GGA-PBEsol predicts that a Zn dopant on an In site in tetragonal In2CuMnS4 (I-42m) (1 out of 8) has a DOS within ~0.4 eV of E_F of 0.299 states/eV per atom, a spin polarisation of the electronic states near the Fermi level of -68.75 %, a total magnetic moment per cell of 17.47 Bohr magnetons and a largest single-site spin moment (m_max) of 3.784 Bohr magnetons.